Calculated properties

HISS run on 2 H added to a regular Si-Si bond near the interface of SiO2 on Si-strained Si0.75Ge0.25(001), 1.5 angstroms inside the Si0.75Ge0.25 from interface 1 (remark: one site in one model; shallow levels aren't counted; includes a wider rearrangement of the stack; its depth differs with its charge) finished: thermodynamically stable charge state for all Fermi levels in the Si0.75Ge0.25 gap = 0.00 e
HSE06 hybrid DFT run on Sn on Si's site near the interface of pseudomorphic Si0.75Ge0.25 on Si(001), Δz = 2.0 Å into Si from interface 1, site with coordination 4 (all Si) (remark: one site in one model; shallow levels aren't counted) finished: thermodynamically stable charge state for all Fermi levels in the Si0.75Ge0.25 gap = 0.00 e
HSE06 hybrid DFT run on Ge vacancy near the interface of HfO2/SiO2 on Si0.75Ge0.25(001) pseudomorphically strained to Si, Si0.75Ge0.25 side of interface 4, 1.7 Å in, lower Si0.75Ge0.25 (001) face against SiO2, 4 Si first neighbours (remark: one site in one model; shallow levels aren't counted; includes a wider rearrangement of the stack; the defect moves or rebonds away from this site) finished: thermodynamically stable charge state for all Fermi levels in the Si0.75Ge0.25 gap = 0.00 e